Computed values

Formula  Case  Functional  Remark  Bader charge of the reacting Pt atom at the transition state [e]  Bader charge of the reacting N atom at the transition state [e]  Bader charge of the reacting H atom at the transition state [e]
clean (111) surface of platinum  reaction aniline → NHPh* + H* (by N-H scission), 1.07 nm² cell  r2SCAN+rVV10  its electronic state is in doubt  0.15  -1.00  0.23